First-principles data

| Formula | Space group | Functional | Root-mean-square displacement of Yb along one axis at 298 K [Å] | Root-mean-square displacement of Cu along one axis at 298 K [Å] | Root-mean-square displacement of Al along one axis at 298 K [Å] |
|---|---|---|---|---|---|
| YbCu4Al8 | I4/mmm | r2SCAN meta-GGA | 0.071 | 0.083 | 0.079 |